Computed values

We ran r2SCAN on r2SCAN+rVV10 geometries on a free-standing ZrO<sub>2</sub> slab (parent phase: monoclinic P21/c, orientation: (-111), cation layers: 6) (2 substitutional Y (surface-layer Zr site) and 1 V_O per 44 Å² supercell, clean slab) (remark: the same calculation in r2SCAN+rVV10 missed its lab check) and found that its Y segregation energy relative to the slab centre (negative if favourable) is -0.979 eV per Y. We ran r2SCAN on r2SCAN+rVV10 geometries on a free-standing HfO<sub>2</sub> slab (parent phase: monoclinic P21/c, orientation: (001), cation layers: 6) (2×1 cell, bare, doped with 2 Y for Hf and 1 O vacancy per 53 Å² cell, dopants in the outermost cation layer) (remark: the same calculation in r2SCAN+rVV10 missed its lab check; the doped film is only metastable with the dopants in the middle) and found that its Y segregation energy relative to the slab centre (negative if favourable) is -1.042 eV per Y.